In4Ga3AlAs8 [Pm], neutral As vacancy (site 7 of 8), 32-atom cell, from the pure elements by SOGGA (remark: doubtful: it includes the strain energy of another functional's geometry) => ΔE_f 2.57 eV
MoCoP [Pnma], neutral Mo vacancy, 24-atom cell, from the pure elements by SCAN+rVV10 (remark: doubtful: it includes the strain energy of another functional's geometry) => ΔE_f 1.03 eV
Sn4BiTe5 [R-3m], neutral Bi-on-Te antisite (site 3 of 3), 30-atom cell, from the pure elements by DFT (PBEsol) (remark: doubtful: it relaxed to a cell whose proportions differ from the given one's by over 8%) => ΔE_f 0.22 eV
Hf2Pt3S7Se3, neutral Pt-on-Hf antisite (next to 1 S and 5 Se) in a sheet, 30-site supercell, all Δμ = 0 relative to the elemental phases by BEEF-vdW (remark: doubtful: it includes the strain energy of another functional's geometry) => ΔE_f 3.23 eV
orthorhombic NaHCN2 [Pbcm], neutral N-on-C antisite, 40-site supercell, all Δμ = 0 relative to the elemental phases by r2SCAN+rVV10 => ΔE_f 2.40 eV
tetragonal BaMg4Ge3 [P4/mmm], neutral Ge monovacancy (8-fold site), 32-site supercell, all Δμ = 0 relative to the elemental phases by MACE-MPA-0 (machine-learned potential) => ΔE_f 1.91 eV
tetragonal Ba2GeBi5 [I4mm], neutral Ge-on-Bi antisite (5-fold site), 32-site supercell, all Δμ = 0 relative to the elemental phases by HSE06 hybrid DFT (remark: doubtful: it includes the strain energy of another functional's geometry) => ΔE_f 0.46 eV
orthorhombic Rb2As3 [Fmmm], neutral Rb monovacancy (10-fold site), 30-site supercell, μ_As at the As-rich limit by r2SCAN meta-GGA => ΔE_f 0.83 eV
orthorhombic La3SnSb2 [Immm], neutral Sn-on-Sb antisite, 30-site supercell, all Δμ = 0 relative to the elemental phases by HSE06 hybrid DFT (remark: doubtful: it includes the strain energy of another functional's geometry) => ΔE_f 1.72 eV
tetragonal ScFe4Al8 [I4/mmm], neutral Sc-on-Fe antisite, 26-site supercell, all Δμ = 0 relative to the elemental phases by SCAN+rVV10 (remark: doubtful: it includes the strain energy of another functional's geometry) => ΔE_f 2.20 eV
triclinic InGa7P2As6 [P1], neutral Ga-on-P antisite (site 2 of 2), 32-site supercell, all Δμ = 0 relative to the elemental phases by HSE06 hybrid DFT (remark: doubtful: it includes the strain energy of another functional's geometry) => ΔE_f 2.65 eV
rhombohedral Zn3Ga3Al [R-3], neutral Al monovacancy, 28-site supercell, all Δμ = 0 relative to the elemental phases by optPBE-vdW (remark: doubtful: it includes the strain energy of another functional's geometry) => ΔE_f -0.04 eV
tetragonal ScNb2Si2 [P4/mbm], neutral Nb monovacancy, 30-site supercell, all Δμ = 0 relative to the elemental phases by DFT (PBEsol) => ΔE_f 3.69 eV
orthorhombic Sc5Co2Au [Fmmm], neutral Au-on-Sc antisite (site 3 of 3), 32-site supercell, all Δμ = 0 relative to the elemental phases by HSE06 hybrid DFT (remark: doubtful: it includes the strain energy of another functional's geometry) => ΔE_f -0.48 eV
orthorhombic Pt3Sn2 [Cmcm], neutral interstitial H, 30-site supercell, μ_Pt at the Pt-rich limit by r2SCAN+D3(BJ)-ATM => ΔE_f 0.61 eV
HfTiCr4 [F-43m], neutral Hf-on-Cr antisite, 24-atom cell, from the pure elements by WC (remark: doubtful: it includes the strain energy of another functional's geometry) => ΔE_f 1.41 eV
Pt2STe3, neutral S vacancy in a sheet, 36-atom cell, from the pure elements by MACE-MPA-0 (machine-learned potential) => ΔE_f 1.29 eV
hexagonal TaMnB4 [P6/mmm], neutral B monovacancy, 48-site supercell, all Δμ = 0 relative to the elemental phases by PET-OMat-S (machine-learned potential) => ΔE_f 0.72 eV
monoclinic Y3Cu4Si2 [C2/m], neutral Cu monovacancy (next to 1 Cu and 2 Si), 27-site supercell, all Δμ = 0 relative to the elemental phases by PET-OMat-S (machine-learned potential) => ΔE_f 1.18 eV
hexagonal La3Y2Sn3 [P63/mcm], neutral Sn monovacancy, 32-site supercell, all Δμ = 0 relative to the elemental phases by DFT (PBEsol) => ΔE_f 3.23 eV
tetragonal In3PAsSb [P-4m2], neutral P-on-As antisite, 24-site supercell, all Δμ = 0 relative to the elemental phases by HSE06 hybrid DFT (remark: doubtful: it includes the strain energy of another functional's geometry) => ΔE_f 0.13 eV
tetragonal GaAl3N4 [I-42m], neutral interstitial H, 40-site supercell, all Δμ = 0 relative to the elemental phases by r2SCAN meta-GGA => ΔE_f 3.64 eV
rhombohedral Pt3In4 [R-3m], neutral In-on-Pt antisite (next to 6 In and 2 Pt), 28-site supercell, μ_In at the In-rich limit by r2SCAN meta-GGA => ΔE_f -0.43 eV
triclinic CsPH [P1], neutral H monovacancy (3-fold site), 36-site supercell, all Δμ = 0 relative to the elemental phases by vdW-DF2 (remark: doubtful: it includes the strain energy of another functional's geometry) => ΔE_f 0.49 eV